{"compound": "monoclinic ordered Sn0.5Si3.5C", "space_group": "Cm, monoclinic", "method": "rMS-RPBEl", "density of states N(E) averaged over approximately EF ± 0.4 eV [states/eV per atom]": 0.045}
{"compound": "tetragonal ZnCuTi6", "space_group": "P4/mmm, tetragonal", "system": "neutral copper monovacancy (V_Cu), periodic cell with 32 atoms", "method": "r2SCAN meta-GGA", "remark": "doubtful: the average over energy may be far from the value at the Fermi level itself, and can even change the other way", "density of states N(E) averaged over approximately EF ± 0.4 eV [states/eV per atom]": 1.324}
{"compound": "tetragonal Ta2B", "space_group": "I4/mcm, tetragonal", "method": "r2SCAN meta-GGA", "density of states N(E) averaged over approximately EF ± 0.4 eV [states/eV per atom]": 0.405}
{"compound": "monoclinic Sn2In5", "space_group": "C2/m, monoclinic", "method": "HSE06 hybrid DFT", "density of states N(E) averaged over approximately EF ± 0.4 eV [states/eV per atom]": 0.440}
{"compound": "hexagonal In3Ir2Ti3", "space_group": "P-62m, hexagonal", "system": "titanium-site molybdenum (Mo_Ti), substitution level 1/9", "method": "SOGGA", "density of states N(E) averaged over approximately EF ± 0.4 eV [states/eV per atom]": 0.544}
{"compound": "In4Ga4N7As", "space_group": "Pm", "method": "DFT-LDA", "density of states N(E) averaged over approximately EF ± 0.4 eV [states/eV per atom]": 0.063}
{"compound": "Cu3Au-type Ir3Ti", "system": "titanium-site molybdenum (Mo_Ti), substitution level 1/8", "method": "TM", "density of states N(E) averaged over approximately EF ± 0.4 eV [states/eV per atom]": 0.651}
{"compound": "Y5TeSe5", "space_group": "P-1", "method": "HSE06 hybrid DFT", "density of states N(E) averaged over approximately EF ± 0.4 eV [states/eV per atom]": 0.301}
{"compound": "trigonal In3Au3Pd2", "space_group": "P31m, trigonal", "system": "gold-site cadmium (Cd_Au), substitution level 1/9", "method": "r2SCAN meta-GGA", "remark": "doubtful", "density of states N(E) averaged over approximately EF ± 0.4 eV [states/eV per atom]": 0.244}
{"compound": "Au2In3Sb", "space_group": "P-4m2", "method": "r2SCAN+SOC", "density of states N(E) averaged over approximately EF ± 0.4 eV [states/eV per atom]": 0.333}
{"compound": "triclinic Ti2CN", "space_group": "P-1, triclinic", "system": "carbon-site oxygen (O_C) (site 1 of 2), substitution level 1/6", "method": "DFT (PBEsol)", "density of states N(E) averaged over approximately EF ± 0.4 eV [states/eV per atom]": 0.353}
{"compound": "tetragonal Pt3RuY4", "space_group": "P4/mmm, tetragonal", "system": "yttrium-site lanthanum (La_Y) (14-fold site), substitution level 1/16", "method": "r2SCAN+SOC", "density of states N(E) averaged over approximately EF ± 0.4 eV [states/eV per atom]": 0.423}
{"compound": "tetragonal Al3Cr", "space_group": "I4/mmm, tetragonal", "system": "chromium-site tungsten (W_Cr), substitution level 1/8", "method": "vdW-DF", "density of states N(E) averaged over approximately EF ± 0.4 eV [states/eV per atom]": 0.392, "electron spin polarization in an energy window around EF [%]": -6.22, "net μ_spin per cell [Bohr magnetons]": 0.942, "maximum atom-resolved spin moment [Bohr magnetons]": 2.342}
{"compound": "tetragonal Cu4Ag", "space_group": "I4/mmm, tetragonal", "method": "vdW-DF3-opt2", "density of states N(E) averaged over approximately EF ± 0.4 eV [states/eV per atom]": 0.280}
{"compound": "hexagonal NiRh3Ru4", "space_group": "P-6m2, hexagonal", "system": "rhodium-site iron (Fe_Rh) (next to 6 Rh and 6 Ru), 16.7% Fe doping", "method": "DFT (PBEsol)", "density of states N(E) averaged over approximately EF ± 0.4 eV [states/eV per atom]": 1.215}
{"compound": "GeSb3Se6", "space_group": "P1", "system": "Bi substituting for Sb (site 2 of 3), 1 in 9", "method": "vdW-DF2", "remark": "doubtful: the cells may differ in a second way, such as a distortion that only some of them made, so their differences needn't come from the stated change", "density of states N(E) averaged over approximately EF ± 0.4 eV [states/eV per atom]": 0.497}
{"compound": "tetragonal InNi2Np2", "space_group": "P4/mbm, tetragonal", "method": "GAM", "remark": "not the ground state", "density of states N(E) averaged over approximately EF ± 0.4 eV [states/eV per atom]": 2.486, "electron spin polarization in an energy window around EF [%]": 75.14, "maximum atom-resolved spin moment [Bohr magnetons]": 3.967}
{"compound": "tetragonal Ir9ZrSc2", "space_group": "P4/mmm, tetragonal", "system": "neutral iridium monovacancy (V_Ir) (site 1 of 4), periodic cell with 24 atoms", "method": "HSE06 hybrid DFT", "density of states N(E) averaged over approximately EF ± 0.4 eV [states/eV per atom]": 0.685}
{"compound": "TiCoGe", "space_group": "P31m", "system": "Ru substituting for Ge (next to 3 Co and 6 Ti), 1 in 9", "method": "DFT-LDA", "density of states N(E) averaged over approximately EF ± 0.4 eV [states/eV per atom]": 0.916, "electron spin polarization in an energy window around EF [%]": -3.72, "net μ_spin per cell [Bohr magnetons]": 4.519, "maximum atom-resolved spin moment [Bohr magnetons]": 0.814}
{"compound": "tetragonal Y5BSe4", "space_group": "I4/m, tetragonal", "method": "DFT-LDA", "density of states N(E) averaged over approximately EF ± 0.4 eV [states/eV per atom]": 0.345}
{"compound": "monoclinic IrScO4", "space_group": "P2_1/c, monoclinic", "method": "HSE06 hybrid DFT", "density of states N(E) averaged over approximately EF ± 0.4 eV [states/eV per atom]": 0.302}
{"compound": "tetragonal Pt3RhZr2Si4", "space_group": "P-4m2, tetragonal", "system": "zirconium-site tungsten (W_Zr), substitution level 1/8", "method": "r2SCAN meta-GGA", "density of states N(E) averaged over approximately EF ± 0.4 eV [states/eV per atom]": 0.304}
{"compound": "HfSeTe", "space_group": "Pm", "system": "P substituting for Se (site 2 of 4), 1 in 8", "method": "r2SCAN+D3(BJ)", "density of states N(E) averaged over approximately EF ± 0.4 eV [states/eV per atom]": 0.193}
{"compound": "orthorhombic FeMn3Nb4", "space_group": "Pmmm, orthorhombic", "method": "BEEF-vdW", "density of states N(E) averaged over approximately EF ± 0.4 eV [states/eV per atom]": 0.662, "electron spin polarization in an energy window around EF [%]": 26.73, "maximum atom-resolved spin moment [Bohr magnetons]": 1.016}
{"compound": "tetragonal Sc3Si2", "space_group": "P4/mbm, tetragonal", "method": "r2SCAN meta-GGA", "density of states N(E) averaged over approximately EF ± 0.4 eV [states/eV per atom]": 0.818}
{"compound": "trigonal NbTa2B6", "space_group": "P-31m, trigonal", "system": "tantalum-site zirconium (Zr_Ta), substitution level 1/6", "method": "r2SCAN meta-GGA", "density of states N(E) averaged over approximately EF ± 0.4 eV [states/eV per atom]": 0.296}
{"compound": "Hf2NbAg", "space_group": "P4/mmm", "method": "optB88-vdW", "density of states N(E) averaged over approximately EF ± 0.4 eV [states/eV per atom]": 1.000}
{"compound": "cubic Ga2Sc6O", "space_group": "Fm-3m, cubic", "method": "r2SCAN+SOC", "density of states N(E) averaged over approximately EF ± 0.4 eV [states/eV per atom]": 0.982}
{"compound": "Ni3Sn4", "space_group": "R-3m", "method": "vdW-DF3-opt2", "density of states N(E) averaged over approximately EF ± 0.4 eV [states/eV per atom]": 0.416}
{"compound": "orthorhombic Sn3InAu6", "space_group": "Cmc2_1, orthorhombic", "method": "DFT (PBEsol)", "density of states N(E) averaged over approximately EF ± 0.4 eV [states/eV per atom]": 0.358, "polycrystalline shear modulus in the Voigt-Reuss-Hill approximation [GPa]": 17.37, "E_Hill [GPa]": 49.12, "VRH Poisson's ratio": 0.414, "longitudinal wave speed cL in a polycrystal [km/s]": 2.977, "isotropic aggregate VS [km/s]": 1.142}
{"compound": "A15 SnTa3", "system": "tin-site aluminum (Al_Sn), substitution level 1/16", "method": "HISS", "density of states N(E) averaged over approximately EF ± 0.4 eV [states/eV per atom]": 0.719}
{"compound": "L21 Co2MnSi", "system": "cobalt-site titanium (Ti_Co), substitution level 1/16", "method": "r2SCAN meta-GGA", "density of states N(E) averaged over approximately EF ± 0.4 eV [states/eV per atom]": 0.309, "electron spin polarization in an energy window around EF [%]": 52.30, "net μ_spin per cell [Bohr magnetons]": 41, "maximum atom-resolved spin moment [Bohr magnetons]": 3.274}